[LDA] tetra-auricupride (AuCu), (1 1 0) surface, 4.0 Å film (remark: doubtful: it includes the strain energy of another functional's geometry): specific surface energy = 1.62 J m-2
[PET-OMat-S (machine-learned potential)] Ru2CoSn (Fm-3m), neutral Ru-on-Sn antisite, 32-atom cell, from the pure elements: E_f = 1.42 eV
[HSE06@PBE] Ga3Al2P5 (Cm), (010) surface, 3.8 Å film: E_vac − E_VBM = 6.23 eV
[LAK] Al2InGaO6 (R3), neutral In-on-Al antisite (site 1 of 2), 40-atom cell: calculated widest band gap in the vicinity of the Fermi level = 4.134 eV, calculated energy gap between occupied and unoccupied states = 4.134 eV
[r2SCAN] boron nitride (BN), neutral vacancy on the B sublattice (V_{B}) in a sheet, 32-atom cell: calculated widest band gap in the vicinity of the Fermi level = 2.938 eV, calculated energy gap between occupied and unoccupied states = 0.108 eV
[r2SCAN] Mg2GeSiN4 (I-4), neutral Mg vacancy (site 2 of 2), 40-atom cell: mean outward NN displacement Δr around the defect = 0.135 Å, maximum atomic displacement in the host lattice = 0.136 Å
[RPBE] L12 Cu3Pt, (1 1 1) surface, 8.6 Å film: DOS within ~0.2 eV of EF = 0.363 states/eV per atom
[PBE] TaW (Cmmm, orthorhombic): DOS within ~0.4 eV of EF = 0.704 states/eV per atom